Simulation summary

InGa2Al2Sb5 in I-4m2 / DFT (PBEsol) / shear modulus (Hill average) 27.71 GPa / Young's modulus (Hill average) 70.26 GPa / elastic constant C11 92.69 GPa / elastic constant C12 20.98 GPa / elastic constant C13 37.79 GPa